| compound | symmetry | system | theory | remark | result |
|---|---|---|---|---|---|
| Si-H bond breaking in SiH2F-H (etch species: OH⁻, solvent: water) | - | 3 further explicit waters, etchant at 1 mol/L, associative path | r2SCAN-D4/SMD//B3LYP-D4 | this method missed its lab check; the change with temperature is unreliable | log10 of the pseudo-first-order Eyring rate constant per bond in s⁻¹ at 80 °C and 1 mol/L etchant 7.1 |
| an extra Mg atom in porous organosilicate glass (SiCOH) with two methyl groups to three Si | - | Fermi level at mid-gap | HSE06 on r2SCAN geometries | not checked against measurements; the glass is a bond-switching model | ground-state charge state 2 e |
| bare Ru(0001) surface | - | Cl atom (in ClSi; bonded to Si) of reacted SiH3Cl (split into ClSi (on Ru) and 3 × H (on Ru)), coverage 0.99 per nm² | RPBE ΔSCF on r2SCAN+rVV10 geometries | not checked against measurements; other products may be lower | Cl 2p3/2 core-level shift (CLS) from Cl bound to Si in gas-phase SiH3Cl after conversion to the vacuum scale by adding the adsorbate-free surface's work function -2.19 eV |
| gas-phase dissociative electron attachment e⁻ + AlH2(OiPr) → AlH(OiPr) + H⁻ | - | - | PBE0-D3(BJ)//ωB97X-D3(BJ) | not checked against measurements | thermodynamic threshold energy at 0 K 2.79 eV |
| surface reaction MoCl(ads) + H(ads) → Mo(ads) + HCl(ads) on Mo(110) | - | - | r2SCAN+rVV10//rev-vdW-DF2 | this method puts whole depositions too far uphill | reaction energy relative to isolated adsorbed species, without coadsorbate interactions 2.36 eV |
| monoclinic gallium sesquioxide | - | C substitutional on Ga, tetrahedral Ga site, charge +1, C relaxed off the site, no free-carrier scattering, 1e20 defects/cm³ | r2SCAN + T-matrix and Boltzmann transport | this method missed its lab check on dopants that give free carriers; the defect's scattering is probably a little low; the longest shear waves are probably too slow | average phonon-defect scattering rate at 1 THz due to force-constant changes only 0.77 ns⁻¹ |
| gas-phase dissociative electron attachment e⁻ + SiH(NMe2) → SiH⁻ + NMe2 | - | - | r2SCAN-D4//ωB97X-D3(BJ) | not checked against measurements | thermodynamic threshold energy at 0 K 2.40 eV |
| bare NiAl(110) | - | Cl atom (bonded to 2 Ni and Al of the surface) of reacted ClF3 (split into Cl (on Al and Ni) and 3 × F (on Al)), coverage 1.08 per nm² | r2SCAN on r2SCAN+rVV10 geometries | other products may be lower | ground-state Bader charge of Cl -0.66 e; final-state Bader charge of Cl, including the core-hole charge -0.10 e; Bader electron gain ΔN of the adsorbate in response to core ionization (overestimates the transferred charge) 0.47 |
| P on the Ni site at the coincidence interface between NiAl(110) and Si-terminated 3C-SiC(111) | - | one solute atom per 1.16 nm², matched at 10:14 surface cells, rotated by 10.9°, SiC strained by 1.4% and -0.6% | PBEsol | the same calculation in r2SCAN missed its lab check; an idealized interface, with no sites tried inside the SiC; includes a transfer of charge that parted faces wouldn't have | change in Griffith work of interfacial separation per solute atom (Rice-Wang, negative if embrittling), solute on the SiC fracture surface -1.91 eV |
| In+Ta co-substituted Hf0.5Zr0.5O2 with the tetragonal P42/nmc structure (cation-site fractions: 6.25% In, 6.25% Ta) | - | stress-free, one quasi-random Hf14Zr14In2Ta2O64 cell | r2SCAN | the same calculation in r2SCAN+rVV10 missed its lab check | mean static dielectric constant at fixed strain 72.9; smallest principal component of the clamped static dielectric tensor 17.9; intermediate principal static dielectric constant (strain-clamped) 96.6; largest principal static relative permittivity ε^S 104.1 |
| wurtzite ZnO with 25% Cd on the cation sublattice | - | (0001) film at +2% biaxial strain, one quasi-random Zn36Cd12O48 cell, single domain | PBEsol | not checked against measurements; the gap is narrow, which makes responses unsure | e33 1.68 C/m²; e31 -0.49 C/m²; e15 -0.43 C/m²; e31,f -1.60 C/m² |
| gaseous Ir(thd)(CO)2 | - | name: dicarbonyl(2,2,6,6-tetramethyl-3,5-heptanedionato)iridium | ωB97X-D3(BJ) | - | Hirshfeld charge q(Ir) 0.09 e; Hirshfeld charge on the 2,2,6,6-tetramethyl-3,5-heptanedionato ligand -0.10 e; Hirshfeld charge per carbonyl ligand 0.00 e |
| clean (100)-oriented TiN surface | - | reaction [C5H7O2]* + Ru(C6H6)(chd) → [C5H7O2]Ru(C6H6)* + chd (Ru(C6H6)(chd) = (benzene)(1,3-cyclohexadiene)ruthenium) at a full inhibitor layer of acetylacetone (enol) (bound by Hacac → C5H7O2* + ½ H2; 3.4 per nm²), 1.78 nm² cell | r2SCAN+rVV10 | not checked against measurements; from a constrained structure, not a true saddle; its electronic state is in doubt | Ea from the adsorbed state 5.38 eV |
| the reaction CH3CHCH2* → CH3CHCH* + H* on Hf/N-terminated HfN(100) | - | - | harmonic transition-state theory on r2SCAN+rVV10//rev-vdW-DF2 | the same calculation in rev-vdW-DF2 missed its lab check on barriers; the program warned about an electronic state | log10 k_fwd (s⁻¹) at 200 °C 3.0; log10 k_fwd (s⁻¹) at 300 °C 4.9; log10 k_fwd (s⁻¹) at 400 °C 6.2; common logarithm of the rate constant of the back reaction in s⁻¹ per site, at 300 °C and unit coverages 4.7; log10 γ at 300 °C, γ = reaction probability per gas-surface collision -0.3 |
| a-GaZnO (Ga:Zn = 1:5) | - | O atom (bonded to 1 Ga and 2 Zn; 3.03 Å from the defect) at an O vacancy (charge 0; the missing O was bonded to 1 Ga and 3 Zn; nearest metals Zn at 1.3 Å, Zn at 1.6 Å, Zn at 1.8 Å, Ga at 2.3 Å and Zn at 3.3 Å) | LAK on r2SCAN geometries | such values missed their lab check; a learned potential made the glass | electric quadrupole coupling constant C_Q of the O-17 nucleus -4.14 MHz |
| tetragonal Hf0.25Zr0.75O2 in P42/nmc with non-compensating O vacancies at 3.12% of the O sites | - | stress-free, one quasi-random Zr24Hf8O62 cell | r2SCAN | the same calculation in r2SCAN+rVV10 missed its lab check | mean static dielectric constant at fixed strain 61.9; smallest principal component of the clamped static dielectric tensor 18.2; intermediate principal static dielectric constant (strain-clamped) 82.4; largest principal static relative permittivity ε^S 85.0 |
| otherwise H-terminated Si(110) | - | reaction Si2H5* → SiH* + SiH4(g) (elimination from an adsorbed fragment; the group's SiH3 leaves with one of its own H atoms) at two bonded surface atoms (Ge-Si2H5 and Ge-H), 1.25 nm² cell | HSE06-D3(BJ)//r2SCAN+rVV10 | not checked against measurements | reaction energy to the separated products 2.12 eV |
| gas-phase dissociation GaMe2(StBu)⁻ → GaMe(StBu)⁻ + CH3 | - | - | ωB97M-V//ωB97X-D3(BJ) | not checked against measurements | energy change on dissociation at 0 K 1.65 eV |
| wurtzite-structure GaN containing 16.7 at.% zinc and 16.7 at.% silicon relative to total cations | - | (0001) film at +2% biaxial strain, one quasi-random Ga32Zn8Si8N48 cell | LDA | not checked against measurements | static dielectric constant perpendicular to c at fixed strain 10.95; εzz (static, z ∥ c) at constant strain 11.35 |
| o-Hf0.5Zr0.5O2(100) on a-SiO2 | - | O atom (bonded to 2 Hf at 2.11 to 2.23 Å and 2 Zr at 2.13 to 2.22 Å; 2.4 Å from the defect's centre; 5.0 Å into the orthorhombic Hf0.5Zr0.5O2 from the interface) at an O vacancy (charge -2; 5.7 Å into the orthorhombic Hf0.5Zr0.5O2 from the interface) in a stack | r2SCAN ΔSCF on HSE06 geometries | atoms' shifts narrowly missed their lab check; one small model of the interface; the alloy is an ordered stand-in | defect-induced shift in the O 1s binding energy of the same atom -0.24 eV |
| Al2O3 layer on the (001) surface of germanium | - | Al atom (bonded to 4 O at 1.69 to 1.84 Å; 1.6 Å into the amorphous Al2O3 from the interface) in a stack | HSE06 ΔSCF | atoms' shifts narrowly missed their lab check; one small model of the interface; the frozen core made Al's shifts 12% off in test molecules | Al 2p core-electron binding energy shift (ΔCEBE), with the a-Al2O3 interior average set to zero -0.63 eV |
| hafnium(IV) oxide | Pca21 | P substitutional on O, on the 4a site with 3 Hf + 1 O neighbours at a mean 2.21 Å | DD-RSH-CAM | - | nearest-neighbor P-O distance (charge state +7) 1.65 angstrom; magnitude of the P displacement from its lattice site for defect charge +7 1.73 angstrom; nearest-neighbor P-O distance (charge state +3) 1.63 angstrom; magnitude of the P displacement from its lattice site for defect charge +3 1.15 angstrom; nearest-neighbor P-O distance (charge state +1) 1.72 angstrom; magnitude of the P displacement from its lattice site for defect charge +1 0.72 angstrom |
| heavily germanium-doped GaAs (F-43m, 1.4×10²¹ dopant atoms/cm³ on 6.25% of the arsenic sites) | - | periodic array of neutral dopants, at the undoped r2SCAN lattice, no spin-orbit coupling | HSE06 on r2SCAN geometries | not checked against measurements | hole Fermi energy Ev − EF of the undoped host at equal hole density in the rigid-band approximation 0.354 eV; Fermi-level DOS of the undoped crystal in the rigid-band approximation (RBA) at the same hole density p 6.2e+21 per eV per cm³ |
| Zn in place of one Ir atom in the top plane of the Ir(100) surface | - | - | r2SCAN+rVV10 on rescaled rev-vdW-DF2 geometries | the same calculation in rev-vdW-DF2 missed its lab check on pure metals; the real surface reconstructs, unlike this one | Zn_Ir defect formation energy with chemical potentials from solid Zn and solid Ir -0.97 eV; energy of segregation from the corresponding site 3.8 Å deep to this site (negative if favorable) -0.85 eV |